First-principles data

## tetragonal La<sub>2</sub>Pd<sub>4</sub>Sn<sub>3</sub>Bi (P-4m2, #115)
r2SCAN meta-GGA results
mean Bader basin volume (La): 24.0 Å³
mean Bader basin volume (Pd): 22.7 Å³
mean Bader basin volume (Sn): 23.0 Å³
mean Bader basin volume (Bi): 26.1 Å³

## monoclinic TlCo<sub>2</sub>Br<sub>6</sub> (C2/c, #15)
r²SCAN+U+rVV10 results
band centre from the valence band top (filled shells, Br 4p): -2.45 eV

## tetragonal Sr<sub>2</sub>IrPt<sub>3</sub>Al<sub>4</sub> (P-4m2, #115)
r2SCAN meta-GGA results
calculated band gap with spin-orbit coupling: 0.00 eV

## CrSe3 (P21/c)
r²SCAN+rVV10 shifted to the HSE06 gap results
refractive index at 589 nm (nearly perpendicular to the bc plane): 3.25
refractive index at 589 nm (along b): 4.19
refractive index at 589 nm (at 3° from c): 4.49

## Sc4FePt3 (P4/mmm)
r2SCAN meta-GGA results
resistivity times mean free path along worst axis: 17.6 ×10⁻¹⁶ Ω m²
spin polarisation of current: 29 %

## Zr4Zn2N (Fd-3m)
r2SCAN meta-GGA results
colour CIELAB (L*): 77
colour CIELAB (a*): 1
colour CIELAB (b*): -1
colour CIELAB (C*): 2

## orthorhombic La<sub>3</sub>Au<sub>3</sub>Zn<sub>8</sub> (Immm, #71)
r2SCAN meta-GGA results
states at the Fermi level: 0.51 per eV per atom

## Ag2GeHgO4 (Fmm2)
HSE06 hybrid DFT results
calculated least direct gap: 0.94 eV
calculated band gap with spin-orbit coupling: 0.81 eV
calculated least direct gap with spin-orbit coupling: 0.92 eV

## tetragonal SrPd<sub>2</sub>In<sub>2</sub> (P4/nmm, #129)
r2SCAN meta-GGA results
colour CIELAB (L*): 87
colour CIELAB (a*): -5
colour CIELAB (b*): 17
colour CIELAB (C*): 17

## orthorhombic CdSiN<sub>2</sub> (Pna2<sub>1</sub>, #33)
HSE06 hybrid DFT results
calculated least direct gap: 3.34 eV
calculated band gap with spin-orbit coupling: 2.80 eV

## orthorhombic KSF<sub>5</sub> (Pnma, #62)
r²SCAN shifted to the HSE06 gap results
refractive index at 589 nm (along a): 1.43
refractive index at 589 nm (along b): 1.56
refractive index at 589 nm (along c): 1.55

## monoclinic BaAgF<sub>4</sub> (C2/c, #15)
HSE06 hybrid DFT results
calculated least direct gap: 3.72 eV

## trigonal Ni<sub>10</sub>SnP<sub>3</sub> (P-3m1, #164)
r2SCAN meta-GGA results
nearest neighbours (Ni–P): 2.18 Å
nearest neighbours (Ni–Sn): 2.43 Å

## orthorhombic Ag<sub>3</sub>Au<sub>3</sub>In<sub>2</sub> (Pmmm, #47)
r2SCAN meta-GGA results
nearest neighbours (Au–In): 2.90 Å
nearest neighbours (Ag–Ag): 2.91 Å
nearest neighbours (Ag–Au): 2.93 Å

## C30H24MnN4O8 (P-1)
r²SCAN+rVV10 results
shear modulus: 7.8 GPa
Young's modulus: 20.5 GPa
Poisson ratio: 0.31
density: 1.61 g/cm³
hydrostatic bulk modulus: 13.4 GPa
universal anisotropy index: 10

## Ti4Cr2Ge5 (Ibam)
r2SCAN meta-GGA results
nearest neighbours (Cr–Ge): 2.50 Å
nearest neighbours (Ti–Ge): 2.50 Å
nearest neighbours (Ge–Ge): 2.54 Å

## Rh2MoIn (P4/mmm)
r2SCAN meta-GGA results
shear modulus: 105 GPa
Young's modulus: 270 GPa
Poisson ratio: 0.29
density: 11.2 g/cm³
hydrostatic bulk modulus: 215 GPa
universal anisotropy index: 0.31

## monoclinic LaCuMgTe<sub>3</sub> (P2<sub>1</sub>/m, #11)
r²SCAN+rVV10 shifted to the HSE06 gap results
refractive index at long wavelengths: 3.02
electronic permittivity: 9.13
refractive index at 589 nm: 3.57
birefringence at long wavelengths: 0.171
birefringence at 589 nm: 0.332
onset of direct absorption at 1 per μm: 1.56 eV

## tetragonal Sc<sub>4</sub>CSb<sub>2</sub> (I4/mmm, #139)
r2SCAN meta-GGA results
states at Fermi level with spin-orbit coupling: 0.70 per eV per atom

## triclinic CsPb<sub>2</sub>CrBr<sub>8</sub> (P-1, #2)
r²SCAN+U+rVV10 shifted to the HSE06 gap results
onset of direct absorption at 1 per μm: 3.12 eV
calculated onset above band gap: 0.15 eV
onset of direct absorption at 10 per μm: 3.58 eV
direct absorption at 589 nm: 0.00 per μm
efficiency of an ideal solar cell 0.5 μm thick by direct absorption: 3.3 %

## monoclinic Sr<sub>5</sub>P<sub>2</sub> (C2/c, #15)
r²SCAN+rVV10 results
mean Bader basin volume (Sr): 30.3 Å³
mean Bader basin volume (P): 44.6 Å³

## orthorhombic TiNbCr (Imma, #74)
r2SCAN meta-GGA results
nearest neighbours (Cr–Cr): 2.54 Å
nearest neighbours (Nb–Cr): 2.59 Å
nearest neighbours (Ti–Cr): 2.98 Å

## monoclinic C<sub>12</sub>H<sub>12</sub>I<sub>2</sub>N<sub>2</sub>Zn (C2/c, #15)
r²SCAN+rVV10 results
calculated least direct gap: 2.57 eV
calculated band gap with spin-orbit coupling: 2.39 eV

## Ru2HfSi (P4/mmm)
r2SCAN meta-GGA results
wavelength (dip in reflectance): 420 nm
reflectance (dip in reflectance): 43 %